First-principles data

According to PBE+D3(BJ), AuAlCl$_2$Br$_2$ (Cm, no. 8) has an average nearest-neighbor distance at the 5-coordinate Au site of 2.944 Å.